DFT results

## (001) SrMgO₂ surface in Pnma, O termination above SrMg, from the bulk band edges
DFT-r2SCAN results
electron affinity: 1.8 eV

## (31-1) SrGa₄O₇ surface in C2/c, O termination above GaO, from the bulk band edges
DFT-r2SCAN results
electron affinity: 3.9 eV

## Ba9Ge4O in I4/m, (001) surface, ending in Ba9Ge4O over Ba9Ge4O, from the bulk band edges
DFT-r2SCAN results
electron affinity: 2.2 eV

## (100) tetragonal YOF surface, YOF termination above YOF, from the bulk band edges
DFT-HSE06 results
electron affinity: -0.6 eV

## (0001) BiB₂O₄F surface in P3₂, O termination above 2 O, from the bulk band edges
DFT-HSE06 results
electron affinity: 1.4 eV

## (102) high-temperature Ru₂Ge₃ surface, half a layer of Ge termination above Ge and Ge, from the bulk band edges
DFT-r2SCAN results
electron affinity: 3.9 eV

## (101) anti-K2NiF4-type Sr₄P₂O surface, SrO termination above Sr, from the bulk band edges
DFT-HSE06 results
electron affinity: 0.7 eV

## AgHfO(PO₄) in C2/c, (100) slab, O termination above O and AgHfOP, from the bulk band edges
DFT-HSE06 results
electron affinity: 2.7 eV